Computed values

formula	space group	system	theory	remark	result
ScPb2SbO6	P4/mmm, no. 123	-	r²SCAN+rVV10	-	second-order elastic constant C13 97.75 GPa; second-order elastic constant C33 306.1 GPa; second-order elastic constant C44 87.05 GPa; isotropic Poisson ratio (VRH) 0.266; longitudinal sound velocity vl (polycrystalline) 5.816 km s⁻¹; transverse elastic wave velocity in the polycrystal 3.285 km s⁻¹
Mg2ZrGeO6	R3, no. 146	-	PBE	-	mean atomic volume 11.1 Å³ per atom
ZnSn3O4	I4mm, no. 107	-	MACE-MPA-0+D3(BJ) (machine-learned potential)	-	lowest zone-center optical phonon frequency (negative if imaginary) 77.05 cm-1
Zn6S5Te	P3m1, no. 156	-	AM05	-	mean atomic volume 20.6 Å³ per atom
PbZnGeS4	R3m, no. 160	-	PBE+D3(BJ)	-	unit-cell edge length a 3.661 Å; lattice parameter c 41.64 Å; crystallographic density Dx 4.880 g/cm³; mean nearest-neighbor separation 2.458 Å
LaYAl2O6	I-42m, no. 121	-1.5% biaxial strain in the (001) plane	PBE	-	calculated min. direct gap 3.534 eV
ordered Mg0.5Zn0.5Te	P-4m2, no. 115	-	PBE	without LO-TO splitting	maximum zone-center phonon frequency (no LO-TO splitting) 263 cm-1
Ba2RuTaO6	Fm-3m, no. 225	-	SevenNet-l3i5 (machine-learned potential)	-	mean atomic volume 13.8 Å³ per atom
ordered In0.25Ga0.75P0.5As0.5	Pmm2, no. 25	+1% biaxial strain in the (001) plane, other dimensions held	PBEsol	-	hole effective mass (harmonic mean over directions) 0.093 m0; strain energy 2.048 meV atom⁻¹; avg. in-plane stress (+ = tension) 1.556 GPa
Ta2WC3	I4/mmm, no. 139	-	PBE	-	mean atomic volume 11.0 Å³ per atom
La2ScAlO6	I4/m, no. 87	-	PBE	-	hole effective mass (harmonic mean over directions) 0.989 m0
Ga2NP	P3m1, no. 156	at 10 GPa	PBE+D3(BJ)	-	density of states within about 0.2 eV of the Fermi energy 0.075 states/eV per atom
Ni2GaAs	Pmc21, no. 26	-1% biaxial strain in the (001) plane	PBEsol	-	unit-cell edge length a 3.485 Å; b-axis length 5.623 Å; lattice parameter c 5.353 Å; crystallographic density Dx 8.295 g/cm³; mean nearest-neighbor separation 2.330 Å; minimum distance from Ga to its nearest neighbors 2.362 Å
SnSi2O6	C2, no. 5	-2.4% biaxial strain in the (010) plane	PBE	-	mean atomic volume 14.3 Å³ per atom
TiIn3O6	R3	-	SevenNet-l3i5 (machine-learned potential)	-	bulk modulus 131 GPa
BaPbSn2O6	P4/mmm	-	WC	-	mean atomic volume 14.1 Å³ per atom
In4GaAs3Sb2	Cm	-1.6% biaxial strain in the (010) plane	PBEsol	-	longest Sb–X distance (X = first-shell neighbor) 2.792 Å; ε⊥ (normal to the (010) plane) 1.241 %
ordered LiGaSi0.5Ge1.5O6	P1, no. 1	-	RPBE	doubtful	hole effective mass (harmonic mean over directions) 4.158 m0
ordered GaSe0.5S0.5	-	2D sheet	LDA	-	conduction-band effective mass 0.45 m0
ZnAl	Cmmm, no. 65	-	PET-OMAD-S (machine-learned potential)	-	formation energy per atom 0.09 eV per atom
Ta3WS7Se	P3m1	-	PBE+D3(BJ)	-	formation energy per atom -1.07 eV per atom
Pb2HfTiO6	R3m	-	LDA	-	conduction-band effective mass 1.14 m0
Cr3Mn3Zn2C2	P-4m2, no. 115	-	PBEsol	doubtful	formation energy per atom 0.05 eV per atom
trigonal Te	P3221, no. 154	-	PBE+D3(BJ)	-	lowest zone-center optical phonon frequency (negative if imaginary) 81.00 cm-1